Calculated properties

We ran DFT (PBE) on a neutral H interstitial in alpha-Ti in P63/mmc (36-atom cell, from the pure elements) and found that its defect formation energy is -0.4 eV.
When SnCoAg<sub>2</sub>(100) surface in P4/nmm (4.1 Å thick) is calculated with optB88-vdW, the density of electronic states g(E) within roughly 0.2 eV on either side of the Fermi level is 1.074 states/eV per atom.
We ran WC on the neutral point defect K<sub>i</sub> in ordered K<sub>0.5</sub>Li<sub>0.5</sub>TaO<sub>3</sub> in R3 (supercell of 30 atoms) and found that its calculated largest energy gap near the Fermi level is 2.442 eV and its calculated energy of the lowest unoccupied state relative to the highest occupied state is 0.000 eV.
When the (110) surface of LiMg2Pt in Fm-3m (9.0 Å film) is calculated with DFT (PBEsol), the E<sub>vac</sub> − E<sub>F</sub> is 3.9 eV.